Computed values

Task: estimate the BEEF-vdW on rev-vdW-DF2 geometries result for an ordered monolayer of the thiol C12H10S (R-SH → RS* + H*, R = biphenyl-4-yl, H* on a surface anion) on clean rutile TiO₂ (110) surface (remark: not checked against measurements; sensitive to the slab's thickness; a small difference, which magnifies errors).
Answer: energy change per molecule added on taking the packing density from 2.61 to 3.49 per nm² (negative if energy is released) 0.0 eV

Q: What does rev-vdW-DF2 give for an ordered monolayer of the carboxylic acid C7H5F9O2 (R-COOH → RCOO* + ½ H2, R = 1H,1H,2H,2H-perfluorohexyl) on clean TiN(100) (remark: not checked against measurements; a small difference, which magnifies errors)?
A: The energy change per molecule added on taking the packing density from 2.80 to 3.20 per nm² (negative if energy is released) is -2.8 eV and the energy change per molecule added on taking the packing density from 3.20 to 3.74 per nm² (negative if energy is released) is -2.6 eV.

Q: What does r²SCAN+rVV10 on rev-vdW-DF2 geometries give for an ordered monolayer of the phosphonic acid C8H19O3P (R-PO(OH)2 → RPO3H* + H*, R = octyl, H* on a surface anion) on clean rutile SnO₂ (110) surface (remark: not checked against measurements; sensitive to the slab's thickness; a small difference, which magnifies errors; at one density or more, a proton has passed between the heads, so the equation gives their average form; at one density or more, protons moved, so the layer isn't quite the equation's product)?
A: The energy change per molecule added on taking the packing density from 2.33 to 3.11 per nm² (negative if energy is released) is -2.7 eV.

Task: estimate the r²SCAN+rVV10 on rev-vdW-DF2 geometries result for an ordered monolayer of the phosphonic acid C6H7O3P (R-PO(OH)2 → RPO3H* + H*, R = phenyl, H* on a surface anion) on bare rutile GeO2(110) (remark: not checked against measurements; sensitive to the slab's thickness; a small difference, which magnifies errors; at one density or more, not every molecule is bonded to the surface; at one density or more, protons moved, so the layer isn't quite the equation's product; at one density or more, a proton has passed between the heads, so the equation gives their average form).
Answer: energy change per molecule added on taking the packing density from 3.74 to 4.20 per nm² (negative if energy is released) -0.8 eV

Task: estimate the rev-vdW-DF2 result for an ordered monolayer of the phosphonic acid C8H19O3P (R-PO(OH)2 → RPO3H* + ½ H2, R = octyl) on clean nickel (111) surface (remark: not checked against measurements; a small difference, which magnifies errors).
Answer: energy change per molecule added on taking the packing density from 3.21 to 3.85 per nm² (negative if energy is released) -1.6 eV and energy change per molecule added on taking the packing density from 3.85 to 4.81 per nm² (negative if energy is released) -2.5 eV

Task: estimate the r²SCAN+rVV10 on rev-vdW-DF2 geometries result for an ordered monolayer of the amine C18H39N (R-NH2 → RNH2*, R = octadecyl) on bare Ag(111) (remark: not checked against measurements; a small difference, which magnifies errors; at one density or more, not every molecule is bonded to the surface).
Answer: energy change per molecule added on taking the packing density from 3.97 to 4.63 per nm² (negative if energy is released) -1.7 eV and energy change per molecule added on taking the packing density from 4.63 to 5.56 per nm² (negative if energy is released) -2.5 eV

Q: What does optB88-vdW on rev-vdW-DF2 geometries give for an ordered monolayer of the carboxylic acid C19H38O2 (R-COOH → RCOO* + ½ H2, R = octadecyl) on clean RuAl(110) (remark: not checked against measurements; r2SCAN+rVV10's magnetism here may be an artefact; a small difference, which magnifies errors)?
A: The energy change per molecule added on taking the packing density from 3.19 to 3.99 per nm² (negative if energy is released) is -4.1 eV and the energy change per molecule added on taking the packing density from 3.99 to 5.32 per nm² (negative if energy is released) is -3.7 eV.

Task: estimate the BEEF-vdW on rev-vdW-DF2 geometries result for an ordered monolayer of the carboxylic acid C13H26O2 (R-COOH → RCOO* + ½ H2, R = dodecyl) on bare Ti(0001) (remark: not checked against measurements; r2SCAN+rVV10's magnetism here may be an artefact; a small difference, which magnifies errors; at one density or more, a carboxylate has bent over, and binds through its carbon too; at one density or more, without spin, though the layer may be magnetic).
Answer: energy change per molecule added on taking the packing density from 3.85 to 4.49 per nm² (negative if energy is released) -4.2 eV and energy change per molecule added on taking the packing density from 4.49 to 5.39 per nm² (negative if energy is released) -1.7 eV

Q: What does BEEF-vdW on rev-vdW-DF2 geometries give for an ordered monolayer of the phosphonic acid C11H23O3P (R-PO(OH)2 → RPO3H* + ½ H2, R = undec-10-enyl) on clean NiAl(110) (remark: not checked against measurements; a small difference, which magnifies errors)?
A: The energy change per molecule added on taking the packing density from 3.46 to 4.33 per nm² (negative if energy is released) is -3.2 eV.

Q: What does BEEF-vdW on rev-vdW-DF2 geometries give for an ordered monolayer of the phosphonic acid C12H27O3P (R-PO(OH)2 → RPO3H* + ½ H2, R = dodecyl) on clean ruthenium (0001) surface (remark: not checked against measurements; a small difference, which magnifies errors)?
A: The energy change per molecule added on taking the packing density from 3.17 to 3.97 per nm² (negative if energy is released) is -2.2 eV and the energy change per molecule added on taking the packing density from 3.97 to 4.54 per nm² (negative if energy is released) is -0.6 eV.

Q: What does r²SCAN+rVV10 on rev-vdW-DF2 geometries give for an ordered monolayer of the phosphonic acid C12H11O3P (R-PO(OH)2 → RPO3H* + ½ H2, R = biphenyl-4-yl) on clean iridium (111) surface (remark: not checked against measurements; a thicker slab probably binds a little more strongly; a small difference, which magnifies errors)?
A: The energy change per molecule added on taking the packing density from 3.93 to 4.49 per nm² (negative if energy is released) is -1.0 eV and the energy change per molecule added on taking the packing density from 4.49 to 5.24 per nm² (negative if energy is released) is -1.8 eV.

Q: What does r²SCAN+rVV10 on rev-vdW-DF2 geometries give for an ordered monolayer of the carboxylic acid C11H5F17O2 (R-COOH → RCOO* + H*, R = 1H,1H,2H,2H-perfluorodecyl, H* on a surface anion) on pristine (101̄0) surface of wurtzite ZnO (remark: not checked against measurements; a small difference, which magnifies errors)?
A: The energy change per molecule added on taking the packing density from 1.99 to 2.39 per nm² (negative if energy is released) is -3.6 eV and the energy change per molecule added on taking the packing density from 2.39 to 2.98 per nm² (negative if energy is released) is -3.2 eV.

Q: What does BEEF-vdW on rev-vdW-DF2 geometries give for an ordered monolayer of the alcohol C4H10O (R-OH → RO* + H*, R = butyl, H* on a surface anion) on clean RuO₂(110) (remark: not checked against measurements; r2SCAN+rVV10's magnetism here may be an artefact; a small difference, which magnifies errors; at one density or more, protons moved, so the layer isn't quite the equation's product; at one density or more, without spin, though the layer may be magnetic)?
A: The energy change per molecule added on taking the packing density from 3.40 to 5.10 per nm² (negative if energy is released) is -0.8 eV.

Task: estimate the rev-vdW-DF2 result for an ordered monolayer of the carboxylic acid C9H18O2 (R-COOH → RCOO* + ½ H2, R = octyl) on bare CoSi2(111), ending in a Si-Co-Si trilayer (remark: not checked against measurements; a small difference, which magnifies errors; at one density or more, includes a rearrangement of the surface).
Answer: energy change per molecule added on taking the packing density from 4.10 to 5.47 per nm² (negative if energy is released) 1.4 eV

Q: What does optB88-vdW on rev-vdW-DF2 geometries give for an ordered monolayer of the alcohol C8H18O (R-OH → RO* + ½ H2, R = octyl) on bare Rh(111) (remark: not checked against measurements; a small difference, which magnifies errors)?
A: The energy change per molecule added on taking the packing density from 4.02 to 4.60 per nm² (negative if energy is released) is -0.9 eV and the energy change per molecule added on taking the packing density from 4.60 to 5.36 per nm² (negative if energy is released) is -0.6 eV.

Task: estimate the r²SCAN+rVV10 on rev-vdW-DF2 geometries result for an ordered monolayer of the phosphonic acid C4H11O3P (R-PO(OH)2 → RPO3H* + ½ H2, R = butyl) on pristine Ta-terminated θ-TaN (0001) surface (remark: not checked against measurements; the uncoated surface has a lower, rebuilt form; a small difference, which magnifies errors; at one density or more, a head's P has sunk onto the metal, so it's no plain phosphonate; at one density or more, a proton has passed between the heads, so the equation gives their average form; at one density or more, a packing that reacted further is lower, so the layer may not last).
Answer: energy change per molecule added on taking the packing density from 3.36 to 3.84 per nm² (negative if energy is released) -5.5 eV